First-principles data

We ran transition-state theory on rev-vdW-DF2//r²SCAN+rVV10 (no better than guessing on published processes) on the initial uptake of trichloro(cyclopentadienyl)hafnium after the inhibitor (dimethylamino)trimethylsilane (100 Pa; a full layer wherever it stays) on clean Cu(111) compared with amorphous SiO2 with an OH density of 4.1 nm⁻² (precursor pressure of 10 Pa) (remark: this method missed its lab check on sticking probabilities; first steps on ideal surfaces, not a film's selectivity; one patch of a glass that a learned potential made; the limits are for a further step that takes 1 s or no time; the slab has a lower form; this approach missed its lab check on selectivity; uptake on SiO2 may be too high) and found that its lower limit of log10 of the uptake-rate ratio Cu(111)/SiO2 at 150 °C is 15.3, its lower limit of log10 of the uptake-rate ratio Cu(111)/SiO2 at 250 °C is 10.2, its upper limit of log10(R_Cu(111)/R_SiO2) for uptake at 150 °C is 24.8 and its upper limit of log10(R_Cu(111)/R_SiO2) for uptake at 250 °C is 20.7.